First-principles data

crystal; space group; system; functional; remark; Seebeck coefficient S at T = 600 K and doping concentration 1e+18 cm⁻³ [μV/K]; Seebeck coefficient S at T = 600 K and doping concentration 1e+19 cm⁻³ [μV/K]
MgHg2Te3; Cc; electrons; r²SCAN+SOC; The undoped crystal's own electrons and holes change the coefficient by 10 μV/K or more up to 10¹⁸ per cm³ at 900 K, and the second set's often at heavier doping and lower temperature too. Those values hang on the gap, and on giving electrons and holes the same relaxation time. r2SCAN usually makes a gap too narrow. HSE06 gives these bands a gap of 0.77 eV; -246; -102